According to DFT-LDA, polar orthorhombic (Pca2_1) ZrO2, Sc on 6.25% of cation sites, compensating O vacancies on 1.56% of O sites, uncompensated O vacancies on 1.56% of O sites (zero stress, single Zr30Sc2O62 SQS, homogeneous polarization switching via Pbcm, O ions crossing the cation planes) (remark: the same calculation in r2SCAN+rVV10 missed its lab check; real films switch at far lower fields) has an Ec,int from the path's maximum slope, forward direction of 14.1 MV/cm and an Ec,int from the path's maximum slope, backward direction of 13.8 MV/cm. At the DFT-LDA level, polar orthorhombic (Pca21) ZrO2 with Gd on 6.25% of the cation sites and Ta on 6.25% of the cation sites (stress-free, one quasi-random Zr28Gd2Ta2O64 cell, uniform polarization reversal through the tetragonal structure) (remark: the same calculation in r2SCAN+rVV10 missed its lab check; probably an upper bound; real films switch at far lower fields) shows an Ec,int from the path's maximum slope, forward direction of 9.4 MV/cm and an Ec,int from the path's maximum slope, backward direction of 9.6 MV/cm. At the r²SCAN+rVV10 level, Pca2₁ HfO2 ((011) film at +2% in-plane biaxial strain, single-domain switching, polar and nonpolar (spacer) layers trading places) (remark: this method missed its lab check; real films switch at far lower fields) shows an Ec,int from the path's maximum slope, forward direction of 13.2 MV/cm and an Ec,int from the path's maximum slope, backward direction of 13.1 MV/cm. According to r2SCAN meta-GGA, Pca2₁ ZrO2 with Gd on 3.12% and Ta on 3.12% of the cation sites (unstressed, a single quasi-random Zr30GdTaO64 supercell, uniform P reversal in which polar and spacer layers trade places) (remark: the same calculation in r2SCAN+rVV10 missed its lab check; another path to the same state is lower; real films switch at far lower fields) has an Ec,int from the path's maximum slope, forward direction of 12.1 MV/cm and an Ec,int from the path's maximum slope, backward direction of 11.8 MV/cm. According to r²SCAN+rVV10, vacancy-compensated Ca-doped Pca2₁ HfO2, Ca on 3.12% of cation sites and vacancies on 1.56% of O sites (ε = +2% (biaxial), (111) film, Hf31CaO63 SQS supercell, uniform P reversal, oxygen moving across the cation planes via a Pbcm structure) (remark: this method missed its lab check; real films switch at far lower fields) has an Ec,int from the path's maximum slope, forward direction of 19.6 MV/cm and an Ec,int from the path's maximum slope, backward direction of 18.0 MV/cm. At the DFT (PBEsol) level, Te-alloyed polar Pca2₁ ZrO2 with Te on 3.12% of cation sites (zero stress, single Zr31TeO64 SQS, homogeneous polarization switching via Pbcm, O ions crossing the cation planes) (remark: the same calculation in r2SCAN+rVV10 missed its lab check; real films switch at far lower fields) shows an Ec,int from the path's maximum slope, forward direction of 15.0 MV/cm and an Ec,int from the path's maximum slope, backward direction of 14.9 MV/cm. At the r²SCAN+rVV10 level, wurtzite Al0.75Sc0.25N with 25% Ga on the cation sublattice (no applied stress, one quasirandom Al24Sc12Ga12N48 supercell, single-domain homogeneous reversal by way of the h-BN-type structure) (remark: this method missed its lab check; real films switch at far lower fields) shows an Ec,int from the path's maximum slope, forward direction of 22.2 MV/cm and an Ec,int from the path's maximum slope, backward direction of 22.0 MV/cm. At the r²SCAN+rVV10 level, wurtzite GaN with Mg on 4.17% of the cation sites and Nb on 2.08% of the cation sites (stress-free, one quasi-random Ga45Mg2NbN48 cell, uniform polarization reversal through the layered hexagonal structure) (remark: this method missed its lab check; real films switch at far lower fields) shows an Ec,int from the path's maximum slope, forward direction of 37.1 MV/cm and an Ec,int from the path's maximum slope, backward direction of 37.2 MV/cm. At the r2SCAN meta-GGA level, vacancy-compensated Y-doped Pca2₁ HfO2, Y on 6.25% of cation sites and vacancies on 1.56% of O sites (zero stress, single Hf30Y2O63 SQS, homogeneous polarization switching via Pbcm, O ions crossing the cation planes) (remark: the same calculation in r2SCAN+rVV10 missed its lab check; real films switch at far lower fields) shows an Ec,int from the path's maximum slope, forward direction of 19.3 MV/cm and an Ec,int from the path's maximum slope, backward direction of 19.1 MV/cm. According to DFT-LDA, polar o-phase (Pca21) HfO2 containing uncompensated O vacancies at a site concentration of 1.56% ((111) film at +2% biaxial strain, Hf32O63 cell, uniform polarization reversal with the polar and spacer layers swapping roles) (remark: the same calculation in r2SCAN+rVV10 missed its lab check; another path to the same state is lower; real films switch at far lower fields) has an Ec,int from the path's maximum slope, forward direction of 19.8 MV/cm and an Ec,int from the path's maximum slope, backward direction of 18.1 MV/cm. According to r2SCAN meta-GGA, wurtzite GaN with 25% Sc on the cation sublattice (biaxially strained (0%) (0001) film, single Ga36Sc12N48 SQS, coherent polarization reversal through the layered hexagonal phase) (remark: the same calculation in r2SCAN+rVV10 missed its lab check; real films switch at far lower fields) has an Ec,int from the path's maximum slope, forward direction of 30.2 MV/cm and an Ec,int from the path's maximum slope, backward direction of 30.5 MV/cm. At the r2SCAN meta-GGA level, wurtzite GaN with Dy on 8.33% of the cation sites (stress-free, one quasi-random Ga44Dy4N48 cell, uniform polarization reversal through the layered hexagonal structure) (remark: the same calculation in r2SCAN+rVV10 missed its lab check; real films switch at far lower fields) shows an Ec,int from the path's maximum slope, forward direction of 35.3 MV/cm and an Ec,int from the path's maximum slope, backward direction of 35.2 MV/cm. According to r2SCAN meta-GGA, Pca2₁ HfO2 with Sc on 3.12% and Ta on 3.12% of the cation sites (zero stress, single Hf30ScTaO64 SQS, homogeneous polarization switching via Pbcm, O ions crossing the cation planes) (remark: the same calculation in r2SCAN+rVV10 missed its lab check; real films switch at far lower fields) has an Ec,int from the path's maximum slope, forward direction of 18.5 MV/cm and an Ec,int from the path's maximum slope, backward direction of 18.5 MV/cm. According to DFT-LDA, polar orthorhombic (Pca21) ZrO2 with Ge on 6.25% of the cation sites ((111) film at +2% biaxial strain, one quasi-random Zr30Ge2O64 cell, uniform polarization reversal with oxygen crossing the cation planes, through Pbcm) (remark: the same calculation in r2SCAN+rVV10 missed its lab check; the polar phase is strongly distorted; real films switch at far lower fields) has an Ec,int from the path's maximum slope, forward direction of 21.3 MV/cm and an Ec,int from the path's maximum slope, backward direction of 17.0 MV/cm. According to DFT (PBEsol), polar orthorhombic (Pca2_1) ZrO2, La on 3.12% of cation sites, Ga on 3.12% of cation sites, compensating O vacancies on 1.56% of O sites (unstressed, a single quasi-random Zr30LaGaO63 supercell, uniform P reversal in which polar and spacer layers trade places) (remark: the same calculation in r2SCAN+rVV10 missed its lab check; real films switch at far lower fields) has an Ec,int from the path's maximum slope, forward direction of 8.9 MV/cm and an Ec,int from the path's maximum slope, backward direction of 6.0 MV/cm. At the DFT-LDA level, Pca2₁ Hf0.5Zr0.5O2 (ε = -1% (biaxial), (001) film, Hf16Zr16O64 SQS supercell, uniform P reversal, oxygen moving across the cation planes via a Pbcm structure) (remark: the same calculation in r2SCAN+rVV10 missed its lab check; real films switch at far lower fields) shows an Ec,int from the path's maximum slope, forward direction of 16.9 MV/cm and an Ec,int from the path's maximum slope, backward direction of 16.9 MV/cm. At the DFT-LDA level, polar orthorhombic (Pca21) Hf0.5Zr0.5O2 with Ga on 6.25% of the cation sites and F on 3.12% of the anion sites (stress-free, one quasi-random Hf15Zr15Ga2O62F2 cell, uniform polarization reversal with oxygen crossing the cation planes, through Pbcm) (remark: the same calculation in r2SCAN+rVV10 missed its lab check; real films switch at far lower fields) shows an Ec,int from the path's maximum slope, forward direction of 14.0 MV/cm and an Ec,int from the path's maximum slope, backward direction of 14.6 MV/cm. At the DFT (PBEsol) level, Pca2₁ ZrO2 with Ga on 3.12% and Ta on 3.12% of the cation sites (unstressed, a single quasi-random Zr30GaTaO64 supercell, uniform P reversal in which polar and spacer layers trade places) (remark: the same calculation in r2SCAN+rVV10 missed its lab check; another path to the same state is lower; real films switch at far lower fields) shows an Ec,int from the path's maximum slope, forward direction of 13.3 MV/cm and an Ec,int from the path's maximum slope, backward direction of 13.3 MV/cm. At the DFT (PBEsol) level, wurtzite AlN with 16.7% B on the cation sublattice (biaxially strained (+3%) (0001) film, single Al40B8N48 SQS, coherent polarization reversal through the layered hexagonal phase) (remark: the same calculation in r2SCAN+rVV10 missed its lab check; real films switch at far lower fields) shows an Ec,int from the path's maximum slope, forward direction of 27.7 MV/cm and an Ec,int from the path's maximum slope, backward direction of 25.8 MV/cm. At the r2SCAN meta-GGA level, wurtzite AlN with La on 4.17% of the cation sites (stress-free, one quasi-random Al46La2N48 cell, uniform polarization reversal through the layered hexagonal structure) (remark: the same calculation in r2SCAN+rVV10 missed its lab check; real films switch at far lower fields) shows an Ec,int from the path's maximum slope, forward direction of 33.3 MV/cm and an Ec,int from the path's maximum slope, backward direction of 33.3 MV/cm. At the r2SCAN meta-GGA level, wurtzite GaN with 33.3% Sc on the cation sublattice (biaxially strained (-2%) (0001) film, single Ga32Sc16N48 SQS, coherent polarization reversal through the layered hexagonal phase) (remark: the same calculation in r2SCAN+rVV10 missed its lab check; real films switch at far lower fields) shows an Ec,int from the path's maximum slope, forward direction of 33.8 MV/cm and an Ec,int from the path's maximum slope, backward direction of 33.7 MV/cm. At the DFT-LDA level, vacancy-compensated Sc-doped Pca2₁ ZrO2, Sc on 6.25% of cation sites and vacancies on 1.56% of O sites (film orientation (111), biaxial strain -2%, one Zr30Sc2O63 SQS, switching path: uniform, polar ↔ spacer layer swap) (remark: the same calculation in r2SCAN+rVV10 missed its lab check; real films switch at far lower fields) shows an Ec,int from the path's maximum slope, forward direction of 12.3 MV/cm and an Ec,int from the path's maximum slope, backward direction of 9.4 MV/cm. At the r2SCAN meta-GGA level, polar orthorhombic (Pca2_1) HfO2, Al on 12.5% of cation sites, Ce on 6.25% of cation sites, compensating O vacancies on 3.12% of O sites (unstressed, a single quasi-random Hf26Al4Ce2O62 supercell, uniform P reversal in which polar and spacer layers trade places) (remark: the same calculation in r2SCAN+rVV10 missed its lab check; real films switch at far lower fields) shows an Ec,int from the path's maximum slope, forward direction of 7.0 MV/cm and an Ec,int from the path's maximum slope, backward direction of 3.8 MV/cm. According to DFT-LDA, wz-GaN with Sc on 16.7% of all cation sites, ordered into alternate cation layers along c (homogeneous ferroelectric switching via the layered hexagonal (h-BN-like) state, Ga40Sc8N48 supercell, zero external stress) (remark: the same calculation in r2SCAN+rVV10 missed its lab check; real films switch at far lower fields) has an Ec,int from the path's maximum slope, forward direction of 32.8 MV/cm and an Ec,int from the path's maximum slope, backward direction of 32.8 MV/cm. According to r2SCAN meta-GGA, Ge-doped ZrO2 in the polar Pca2₁ phase, 12.5% of cation sites, with the dopants aggregated on neighbouring sites (Zr28Ge4O64 cell, zero applied stress, homogeneous P reversal with polar → spacer and spacer → polar layer transformation) (remark: the same calculation in r2SCAN+rVV10 missed its lab check; real films switch at far lower fields) has an Ec,int from the path's maximum slope, forward direction of 4.1 MV/cm and an Ec,int from the path's maximum slope, backward direction of 2.5 MV/cm. At the DFT (PBEsol) level, Pca2₁ HfO2 with Gd on 6.25% and Nb on 6.25% of the cation sites (unstressed, a single quasi-random Hf28Gd2Nb2O64 supercell, uniform P reversal in which polar and spacer layers trade places) (remark: the same calculation in r2SCAN+rVV10 missed its lab check; another path to the same state is lower; real films switch at far lower fields) shows an Ec,int from the path's maximum slope, forward direction of 13.8 MV/cm and an Ec,int from the path's maximum slope, backward direction of 14.3 MV/cm. At the DFT (PBEsol) level, vacancy-compensated Sc-doped Pca2₁ Hf0.5Zr0.5O2, Sc on 6.25% of cation sites and vacancies on 1.56% of O sites (biaxially strained (0%) (001) film, single Hf15Zr15Sc2O63 SQS, coherent polarization reversal through the tetragonal structure) (remark: the same calculation in r2SCAN+rVV10 missed its lab check; real films switch at far lower fields) shows an Ec,int from the path's maximum slope, forward direction of 11.6 MV/cm and an Ec,int from the path's maximum slope, backward direction of 10.5 MV/cm. At the DFT (PBEsol) level, wurtzite GaN with 8.33% Lu on the cation sublattice (no applied stress, one quasirandom Ga44Lu4N48 supercell, single-domain homogeneous reversal by way of the h-BN-type structure) (remark: the same calculation in r2SCAN+rVV10 missed its lab check; real films switch at far lower fields) shows an Ec,int from the path's maximum slope, forward direction of 34.5 MV/cm and an Ec,int from the path's maximum slope, backward direction of 34.6 MV/cm. According to r²SCAN+rVV10, wurtzite Al0.83Sc0.17N with 33.3% Ga on the cation sublattice (no applied stress, one quasirandom Al24Ga16Sc8N48 supercell, single-domain homogeneous reversal by way of the h-BN-type structure) (remark: this method missed its lab check; real films switch at far lower fields) has an Ec,int from the path's maximum slope, forward direction of 28.2 MV/cm and an Ec,int from the path's maximum slope, backward direction of 28.0 MV/cm. At the r²SCAN+rVV10 level, polar orthorhombic (Pca21) Hf0.5Zr0.5O2 with Dy on 6.25% of the cation sites and compensating vacancies on 1.56% of the O sites (stress-free, one quasi-random Hf15Zr15Dy2O63 cell, uniform polarization reversal with oxygen crossing the cation planes, through Pbcm) (remark: this method missed its lab check; real films switch at far lower fields) shows an Ec,int from the path's maximum slope, forward direction of 17.2 MV/cm and an Ec,int from the path's maximum slope, backward direction of 16.0 MV/cm. According to DFT-LDA, polar orthorhombic (Pca21) Hf0.5Zr0.5O2 with Si on 3.12% of the cation sites (stress-free, one quasi-random Zr16Hf15SiO64 cell, uniform polarization reversal through the tetragonal structure) (remark: the same calculation in r2SCAN+rVV10 missed its lab check; real films switch at far lower fields) has an Ec,int from the path's maximum slope, forward direction of 11.0 MV/cm and an Ec,int from the path's maximum slope, backward direction of 10.3 MV/cm. At the r²SCAN+rVV10 level, vacancy-compensated Ni-doped Pca2₁ HfO2, Ni on 3.12% of cation sites and vacancies on 1.56% of O sites (no applied stress, one quasirandom Hf31NiO63 supercell, single-domain homogeneous reversal by way of the T phase (P4_2/nmc)) (remark: this method missed its lab check; the tetragonal structure is distorted; real films switch at far lower fields) shows an Ec,int from the path's maximum slope, forward direction of 25.3 MV/cm and an Ec,int from the path's maximum slope, backward direction of 13.6 MV/cm.